Formula & Space group & System & Theory & Result \\
\hline
CrP$_{2}$O$_{7}$ & P2$_{1}$ & - & r2SCAN meta-GGA & total magnetic moment per atom 0.20 Bohr magnetons per atom \\
CaIrSi$_{3}$ & I4mm & - & r2SCAN meta-GGA & cell volume per atom 17.3 A^3/atom \\
LuBiO3 & R3c & - & DD-r²SCANH with spin-orbit coupling & E$_{g}$^dir − E$_{g}$ (DD-r2SCANH) 0.13 eV \\
Si2ON2 & Cmc21 & - & HSE06 hybrid DFT & lattice thermal conductivity (LTC) along the highest-LTC direction, HSE06-BTE, 300 K 99.00 W/mK \\
Ti$_{4}$Zn$_{2}$O & C2/m & - & DFT (PBEsol) & total magnetic moment per atom 0.00 Bohr magnetons per atom \\
Nb2Mo & I4/mmm & - & r²SCAN+rVV10, from the optical spectrum & free-carrier plasma energy 7.54 eV \\
MnGa4O8 & C2/m & (20-1) surface & r2SCAN meta-GGA & surface energy γ 0.88 J/m2 \\
InMoO3 & P-1 & (011) surface & r2SCAN meta-GGA & surface energy γ 0.18 J/m2 \\
MgHg4Te5 & R3m & - & HSE06 hybrid DFT & calculated lowest direct bandgap 0.31 eV \\
Ti$_{3}$C$_{2}$S & P6$_{3}$/mmc & - & r²SCAN+rVV10 & formation energy -1.32 eV per atom \\
Tm3NiRhIn4 & P-6 & - & r²SCAN+rVV10, with independent particles & k$_{film}$(193 nm) 2.03; film n at 193 nm 1.18 \\
In$_{4}$Se$_{3}$S & R3m & carriers: electrons & HSE06 with spin-orbit coupling where it matters, at 300 K & n-type DOS effective mass m$_{d}$* at the HSE06 level 0.14 m₀ \\
Cu$_{2}$InBSe$_{4}$ & I$\bar{4}$ & - & r²SCANh & calculated lowest direct bandgap 1.66 eV; calculated electronic band gap E$_{g}$ with SOC included 1.59 eV; ρ 5.75 g/cm³; signed distance to the hull of all other phases (positive above) 28 meV atom⁻¹ \\
SrCe$_{2}$N$_{3}$ & P6$_{3}$/mmc & (10$\bar{1}$4) face & r2SCAN meta-GGA & vacuum work function 2.24 eV \\
rock-salt LaSe & Fm$\bar{3}$m & - & DFT (PBEsol) & resistivity of a square wire of width 8 nm at 300 K 29.4 micro-ohm cm \\
MgTi$_{2}$O$_{2}$(PO$_{4}$)$_{2}$ & P2$_{1}$/c & - & r²SCAN+U & four-phonon contribution to the total scattering rate of heat-carrying phonons at 300 K (BTE, r2SCAN+U) 8.8 % \\